Calculated properties

We ran DFT (r2SCAN) on Cu$_2$HgIn$_2$S$_5$ (Cm) and found that its Pugh ratio (K/G) is 2.91, its longitudinal wave velocity is 4.33 km s⁻¹, its transverse elastic wave velocity v$_t$ is 2.10 km s⁻¹, its average speed of sound is 2.36 km s⁻¹, its Debye temperature is 250 K and its minimum lattice thermal conductivity is 0.60 W/m·K.

We ran r²SCAN shifted to the HSE06 gap on BaSc$_4$Si$_5$O$_{17}$ (P2$_1$/m) and found that its RI (long-wavelength limit) is 1.75, its ε$_∞$ is 3.05, its real refractive index (589 nm) is 1.77, its long-wavelength birefringence is 0.030, its birefringence at 589 nm is 0.032 and its Abbe number is 58.